First-principles data

* C16H20Fe4MoN4O20 (I-42m): r²SCAN+rVV10 shifted to the HSE06 gap theoretical onset above band gap 0.00 eV, onset of direct absorption at 10 per μm 0.46 eV, direct absorption at 589 nm 0.34 per μm, efficiency of an ideal solar cell 0.5 μm thick by direct absorption 2.6 %
* bismuthinite (Bi2S3) (Pnma): r²SCAN+rVV10 and r²SCAN electron polaron mass 0.69 m_e
* Sr$_2$Ba$_3$Si$_2$N$_6$ (C2/c), n-type conduction: HSE06 + spin-orbit coupling Seebeck coefficient at 300 K (doping 1e+21 per cm³) -21 μV/K
* Al$_3$CoY$_2$ (R$\bar{3}$m): r²SCAN + spin-orbit coupling orbital moments (spins along [0.50 1 0.66], Y) -0.004 μB, orbital moments (spins along [0.50 1 0.66], Co) 0.077 μB, orbital moments (spins along a, Y) 0.001 μB
* Pm$\bar{3}$m KTaO$_3$(110)/R$\bar{3}$m Bi$_2$Te$_3$(0001): r²SCAN+rVV10 work of separation 0.21 J/m², interface dipole -0.74 eV
* Ir$_2$RhTi (P4/mmm), Mössbauer hyperfine parameters of 193Ir: r2SCAN quadrupole splitting (Ir) -0.87 mm/s, field gradient Vzz (Ir) -5.33 ×10²¹ V/m², field gradient's asymmetry (Ir) 0.63
* ZnPt$_2$Ce (P6$_3$/mmc): r2SCAN field gradient Vzz (Pt) 5.36 ×10²¹ V/m², field gradient's asymmetry (Pt) 0.00
* In2TeO6 (P321), Cl on O's site, site 6g at 0.22 0.46 0.71, in the growth that favours it most: r²SCAN with HSE06 band edges (remark: further charges may be stable) formation energy with Fermi level at valence band top (charge +1) -0.56 eV
* Sc5O2 (C2/c): r2SCAN plasma frequency 0.88 eV, rms Fermi velocity 2.05 ×10⁵ m/s, resistivity times mean free path 141 ×10⁻¹⁶ Ω m², lowest plasma frequency 0.83 eV, highest plasma frequency 0.91 eV, resistivity times mean free path along best axis 136 ×10⁻¹⁶ Ω m²
* AgBa$_2$ (Pnma): r2SCAN magnetic moment 0.00 μB/atom
* Au$_4$Pd$_4$Sc (I4/mmm): r2SCAN field gradient Vzz (Au) -11.1 ×10²¹ V/m², field gradient's asymmetry (Au) 0.12, quadrupole coupling size (Au) 146 MHz, highest NQR line (Au) 73.4 MHz
* AuSiF$_6$ (P$\bar{1}$): r2SCAN field gradient Vzz (Au) -25.4 ×10²¹ V/m², field gradient's asymmetry (Au) 0.23, quadrupole coupling size (Au) 336 MHz, highest NQR line (Au) 170 MHz